First-principles data

| crystal | symmetry | system | theory | remark | result |
|---|---|---|---|---|---|
| CrGa5Y | P4/mmm, no. 123 | ferromagnetic order | PBEsol | - | density of states within about 0.4 eV of the Fermi level 0.427 states/eV per atom; spin polarisation near the Fermi level -10.71 %; largest spin moment on one atom 2.250 μB |
| MnNiSi | P6_3/mmc, no. 194 | under 6 GPa | PBEsol+DMFT | - | largest lasting moment of a d shell in the paramagnet 2.071 μB; largest instantaneous moment of a d shell 2.673 μB |
| LiMgRbTe2 | I-4m2, no. 119 | - | DD-RSH-CAM | - | calculated smallest direct gap 3.710 eV |
| Bi3ClO4 | P4/mmm, no. 123 | using the Bi3O4Br cell parameters | PBEsol | - | calculated smallest direct gap 1.498 eV |
| SrPdAs2O6 | R3m | - | rSCAN | - | hole mass (harmonic mean over directions) 5.523 m_e |
| CGa2Lu4 | I4/mmm, no. 139 | - | PBEsol | - | bulk modulus 77 GPa |
| NbSi4Ti | C2/m, no. 12 | - | r2SCAN | - | lattice constant a 13.82 Å; lattice constant b 3.529 Å; lattice constant c 7.171 Å; density 4.807 g/cm³; mean distance to the nearest neighbour 2.491 Å; β of the conventional cell 90.07 ° |
| ClH4Na2O4Sc | P4/nmm, no. 129 | - | EV93 | doubtful | hole mass (harmonic mean over directions) 4.891 m_e |